Calculated properties

| Compound | Space group | Case | Theory | Result |
|---|---|---|---|---|
| theta-aluminum(III) oxide | C2/m | +4.5% uniaxial deformation along [010] | PET-OMAD-S+D3(BJ) (machine-learned potential) | E(ε) − E(0) 18.68 meV per atom; uniaxial stress (tension positive) 13.66 GPa |
| ordered Sn₀.₂₅Si₀.₇₅ | P4̄m2 | - | GW (G₀W₀@PBE) | calculated VBM–CBM gap 0.6 eV |
| RuRhAl | I4mm | - | GGA-PBE | calculated VBM–CBM gap 0.0 eV |
| Ga2AlInO6 | R3 | at 4 GPa | GGA-PBEsol | volume 10 A^3/atom |